Simulation summary

crystal	space group	case	theory	remark	result
hydroxylated α-cristobalite SiO2(101) with 4.9 single silanols per nm²	-	etch step (*O)3Si(OH) + COF2(g) → (*O)3SiF + COF(OH)(g) (COF2 replacing OH), cell area 1.63 nm²	r2SCAN+rVV10	this method missed its lab check on barriers	barrier height measured from the adsorbed state 1.14 eV; transition-state energy relative to the separated reactants 0.68 eV; Ea,rev (from the adsorbed products) 2.16 eV
low-density amorphous InGaZnO4 (5.24 g/cm³)	-	Zn atom (with a share of the trapped electrons; neighbours O at 1.94 and 2.07 Å; nearest metal Ga at 2.51 Å; 1.57 Å from the defect) at an O vacancy (charge 0; the missing O was bonded to 1 In, 1 Ga and 1 Zn; nearest metals Zn at 1.6 Å, Ga at 1.8 Å, In at 2.5 Å, Zn at 2.6 Å and In at 3.1 Å)	DFT (r2SCAN)	a learned potential made the glass	Δns in the atomic sphere relative to the same atom without the defect 0.10
β-Si3N4(0001) with 6.0 surface NH2 and 6.0 surface NH species per square nanometre	-	reaction N-H* + MgCp2 → N-Mg(C5H5)* + CpH (first ligand exchange), surface supercell of 1.50 nm²	rev-vdW-DF2//r2SCAN+rVV10	r2SCAN+rVV10 missed its lab check on barriers; a higher saddle may lie on the way	ΔE‡ (from the adsorbed state) 1.27 eV; transition-state energy relative to the separated reactants 0.66 eV; activation energy of the reverse reaction starting from the adsorbed products 0.25 eV
one H2O molecule on free-standing monolayer 1H-WS2 with two S vacancies, one in each face and as close as they can be	-	-	HSE06-D3(BJ) on r2SCAN+rVV10 geometries	r2SCAN+rVV10 missed its lab check on the few such cases measured; one such state, which may not be the lowest	energy relative to the free gas (dissociated and chemisorbed) -1.38 eV
Zn(C2H5)* + MoF5* → Zn(C2H5)F* + MoF4* on Mo(110)	-	-	optB88-vdW//rev-vdW-DF2	this method puts whole depositions too far uphill	energy of reaction with all species adsorbed separately -0.16 eV
non-crystalline SiCN hydrogenated to 39 at.% H (cell formula Si36N22C28H54)	-	reaction Si-CH3 + HF → Si-F + CH4 of one molecule with one Si-CH3 bond, at one 1.85 Å Si–C linkage selected for a low-energy final state, target Si bonded to 2 N and 2 C, leaving C to 3 H and 1 Si, with Si–C–X angles of 108°, 110° and 114°	rev-vdW-DF2 on r2SCAN+rVV10 geometries	the same calculation in r2SCAN+rVV10 missed its lab check on reaction energies; the glass is a bond-switching model	overall reaction energy from the separated molecule and glass to the reacted glass and gaseous by-product (negative if exothermic) -2.09 eV
Cu(111) (clean surface)	-	tricarbonyl(trimethylenemethane)ruthenium adsorbed on a full inhibitor layer of ethanol (bound by EtOH → C2H5O* + ½ H2; 4.7 per nm²), less one molecule per cell,, supercell area of 1.48 nm²	rev-vdW-DF2//r2SCAN+rVV10	not checked against measurements; the inhibitors move aside, over an unknown barrier	molecular adsorption energy (negative if bound) -0.46 eV
self-trapped holes (peroxide, charge state +2) in amorphous Ga-Zn-O (Ga:Zn = 1:5)	-	in a few-Å radius around a VBM O site, initial first shell: 4 Zn at 1.91, 1.92, 2.06, 2.08 Å	DFT (r2SCAN)	a learned potential made the glass; not checked against measurements, and a related check on crystals missed; a single hole may be bound too weakly; one site in one model; a lower form of another sort isn't counted; the holes would rather be in the valence band	effective electron correlation energy (U) -0.08 eV
amorphous In-Ga-Zn-O (In:Ga:Zn = 5:1:3)	-	O atom (bonded to 2 In, 1 Ga and 1 Zn; 3.76 Å from the defect) at interstitial H (charge -1; as H on metal; nearest metals In at 1.8 Å, Zn at 1.9 Å, In at 2.3 Å, Ga at 2.5 Å and Zn at 3.4 Å)	HSE06 on r2SCAN geometries	such values missed their lab check; a learned potential made the glass; usually not the lowest form at this charge	oxygen-17 quadrupolar coupling C_Q 1.65 MHz
adsorbate-free Si(001)-(2×1)	-	reaction InCl3(g) → InCl2* + Cl* (dissociative adsorption; the two halves go to neighbouring atoms of two dimers in one row) at whichever two nearby dimer atoms give the lowest path (bare Si and bare Si), surface supercell of 2.36 nm²	HSE06-D3(BJ)//r2SCAN+rVV10	r2SCAN+rVV10 missed its lab check on barriers; a barrierless path may exist; a higher saddle may lie on the way; a lower path may exist; a spin crossing wasn't calculated; a state with two lone dangling bonds may have a lower, spin-polarized form; other bonds change too; the path was followed in a higher electronic state; the saddle covers only a later part of the step; the saddle may be that of another motion	Ea from the start of the path 0.00 eV; transition-state energy relative to the separated reactants -3.16 eV; reverse activation energy 0.63 eV
the gas-phase dissociative ionization e⁻ + Si(NMe2)(OMe) → Si(OMe)⁺ + NMe2 + 2 e⁻	-	-	PBE0-D3(BJ)//ωB97X-D3(BJ)	not checked against measurements	0 K thermochemical threshold energy 10.16 eV
zincblende BP	-	Sb at the B position (SbB), net charge +1, 1 unpaired e⁻, 1E20 defects/cc, free-carrier scattering omitted	PBEsol (partly with r2SCAN force constants) + T-matrix and Boltzmann transport	the same calculation in r2SCAN missed its lab check on dopants that give free carriers; leaves out scattering by the defect's spin or reorientation; from a small supercell, whose images affect the defect strongly	κL (300 K, boundary MFP 20 nm) 26.0 W/m·K; κL (300 K, boundary MFP 100 nm) 56.7 W/m·K; κL (300 K, boundary MFP 1000 nm) 89.3 W/m·K
gas-phase reaction SiF4 → SiF3 + F	-	-	r2SCAN-D4//PBE0-D3(BJ)	-	BDE_298 664.1 kJ/mol
bare GaN(10-10)	-	etch step *NH2 + *NH → *N + NH3(g) (NH3 forming from NH2 and a neighbouring NH; once the site has reacted with 3 HCl), 0.99 nm² cell	r2SCAN+rVV10	not checked against measurements; a better way to the gas may need less	desorption energy of the gas-phase product 1.55 eV
amorphous GaZnO_x (Ga/Zn = 5/1)	-	Ga atom (bonded to 5 O; 3.97 Å from the defect) at an O vacancy (charge 0; the missing O was bonded to 2 Ga and 2 Zn; nearest metals Ga at 1.5 Å, Ga at 1.7 Å, Zn at 2.5 Å, Zn at 2.6 Å and Ga at 3.3 Å)	HSE06 on r2SCAN geometries	such values missed their lab check; a learned potential made the glass	⁷¹Ga quadrupole coupling C_Q (eQV_zz/h) 10.8 MHz
C at the Σ9 (221)[1-10] symmetric tilt grain boundary in fcc Rh	-	interstitial, 4.62 solute atoms per nm²	PBEsol + Landauer transport	the same calculation in r2SCAN missed its lab check on pure metals' clean boundaries; may not be converged	segregation-induced change in GB specific resistance 0.133 fΩ m²; specific resistance 0.540 fΩ m²; electron reflection coefficient R (mean) 54.8 %; conductance per area from the Landauer formula 1.014 ×10¹⁵ S/m²
reaction Ru(PhEt)(chd)* + O* → Ru(cyclo[C(CH2CH2)CHCHCHCHCH])(chd)* + OH* on Ru(10-15)	-	PhEt: ethylbenzene, chd: 1,3-cyclohexadiene	harmonic transition-state theory on rev-vdW-DF2	this method missed its lab check on barriers; a bond is so stretched that an adsorbate may be little more than its pieces; the barrier may be far too high, as the path may not begin at the reactant's lowest pose	log10 k_fwd (s⁻¹ per site, unit coverages) at 200 °C -5.8; log10 k_fwd (s⁻¹ per site, unit coverages) at 300 °C -2.7; log10 k_fwd (s⁻¹ per site, unit coverages) at 400 °C -0.6; log₁₀(k_−1/s⁻¹), reverse step, per site with θ = 1 for each reacting adsorbate, T = 300 °C 0.7
initially bare α-Al2O3(0001), after adsorbing 10.2 HBr per nm²	-	1.37 nm² cell	r2SCAN+rVV10	a rebuilt layer, which a real surface needn't reach	mean Bader charge before the modification, lifted surface O bonded to 2 H of the added atoms -1.71 e; mean Bader charge on the modified surface, lifted O bonded to 2 added H -1.37 e; ⟨d(O–Al)⟩ before modification (unbroken back bonds, lifted surface O bound to 2 added H) 1.687 angstrom; mean d(O–Al) of intact back bonds after modification (lifted surface O bearing 2 added H) 1.852 angstrom
an extra Bi atom in organosilicate glass (SiCOH) with one methyl group to each Si	-	charge 0, mean over cells' lowest sites	DFT (r2SCAN)	not checked against measurements; the glass is a bond-switching model	solution energy referenced to bulk Bi 2.33 eV; incorporation energy relative to an isolated Bi atom 0.05 eV
gas-phase electron-impact dissociative ionization Ge(NH2) + e⁻ → NH2⁺ + Ge + 2e⁻	-	-	B2GP-PLYP-D3(BJ)//ωB97X-D3(BJ)	not checked against measurements; an atom's spin-orbit lowering may be too small	0 K thermochemical threshold energy 14.72 eV
H-terminated Ge(111) (one H per surface Ge atom)	-	etch step (*Ge)3Ge(OH) + HF(g) → (*Ge)2GeF(OH) + *GeH (HF breaking the Ge-Ge back bond), in-plane cell area of 1.25 nm²	r2SCAN+rVV10	-	length of the newly formed Ge–F bond in the product 1.78 angstrom; length of the newly formed Ge–H bond in the product 1.54 angstrom
SiH3I adsorbate on the silicon-terminated (112) face of tetragonal-phase WSi2	-	-	rev-vdW-DF2	-	d_Si–H of the adsorbed species 1.49 angstrom; d_Si–I of the adsorbed species 2.49 angstrom
nitrided SiO2 film on the polar 4H-SiC surfaces	-	O atom (bonded to 2 Si at 1.63 to 1.64 Å with an angle of 155°; 2.6 Å from the defect's centre; 5.4 Å into the amorphous SiO2 from the interface at the Si face (0001) of 4H-SiC) at an O vacancy (charge 0; 4.6 Å into the amorphous SiO2 from the interface at the Si face (0001) of 4H-SiC) in a stack	r2SCAN ΔSCF on HSE06 geometries	atoms' shifts narrowly missed their lab check; one small model of the interface	O 1s binding energy shift relative to the average inside the defect-free amorphous SiO2 -0.27 eV
ABC-type thermal ALD of NiAl on Al/Ni-terminated NiAl(110) (A = Ni(Me-amd)2, B = AlI3, C = H2)	-	doses: 10 Pa for 2 s then 100 Pa for 10 s then 100 Pa for 10 s, with 5 s purges, Me-amd: N,N'-dimethylacetamidinate	a mean-field microkinetic model on RPBE//rev-vdW-DF2 (worse than guessing on published processes)	this model missed its lab check; growth from the precursor alone may be false; the precursor already loosens a ligand as it lands; the model has no sink for the precursor's carbon, so any that stays limits growth; unlimited, CVD-like growth from an endless supply of gas, off the film's composition, with solid C favoured	net growth per cycle (GPC) of Al at 300 °C 1.8 atoms/nm²; net growth per cycle (GPC) of Ni at 300 °C 6.9 atoms/nm²
the aqueous reaction H2O + Ti(OH)3(OHf(OH)3) → Hf(OH)4 + Ti(OH)4	-	undissociated molecules at 1 mol/L in pure water, no explicit solvent	LC-ωPBE-D3(BJ)/SMD//B3LYP-D4	checked against only a few measurements	free energy of reaction ΔGr (T = 25 °C) 14.1 kJ/mol
beta-Ta2H	C222	-	rev-vdW-DF2	not checked against measurements	harmonic formation enthalpy at 298 K relative to solid Ta and gaseous H2 at 1 bar -0.130 eV atom⁻¹
LaF3(0001) surface	-	reaction LaI2* + F* + HI(g) → LaI3* + HF(g) at a top La atom (originally bonded to 9 F), cell area 1.33 nm²	HSE06-D3(BJ)//r2SCAN+rVV10	not checked against measurements	reaction energy of the ligand uptake step -0.37 eV
dissociation of an isolated NbF3Cl2 molecule into NbF2Cl2 and F⁻ upon capture of a free electron	-	-	r2SCAN-D4//ωB97X-D3(BJ)	not checked against measurements	0 K thermochemical threshold energy 1.84 eV
a Si vacancy near the interface of pseudomorphic Si0.75Ge0.25 on Si(001)	-	2.1 Å into the Si0.75Ge0.25 from interface 1, at a site bonded to 4 Si	TASK	one site in one model; a nearby site is lower; a lower state of another sort isn't counted; the same calculation in HSE06 missed its lab check	defect effective U parameter centered on charge state +1 0.02 eV; defect effective U parameter centered on charge state 0 0.76 eV; defect effective U parameter centered on charge state -1 -0.01 eV
gas-phase dissociation PtMe(cod)⁺ → PtMe⁺ + cod	-	cod: 1,5-cyclooctadiene	ωB97M-V//ωB97X-D3(BJ)	not checked against measurements; far from the other functionals; spin-contaminated; lacks the spin-orbit correction	ΔE_diss(0 K) 5.02 eV
the gas-phase reaction Rh(Me-amd)3 + NH3 → Rh(NH2)(Me-amd)2 + HMe-amd	-	Me-amd: N,N'-dimethylacetamidinato	PBE0-D3(BJ)	not checked against measurements; the saddle lies below the separated products; the reactants first form a complex; the barrier from the reactants' complex may be much higher	enthalpy of activation, ΔH‡, at T = 298 K for a single step, with separated reactants as the zero of enthalpy -34.7 kJ/mol; entropy of activation at 298 K and 1 bar (elementary step, from separated reactants) -190 J/(mol K)
cubic Al	Fm-3m, No. 225	decohesion at a (111) layer of interstitial hydrogen atoms, 3.63 H atoms/nm² (1 per 4 primitive surface cells), charge-neutral supercell, cleaved between atomic layers 2.30 Å apart, H on the relaxed cleavage surface	DFT (r2SCAN)	-	work function Φ (of the face with H) 4.0 eV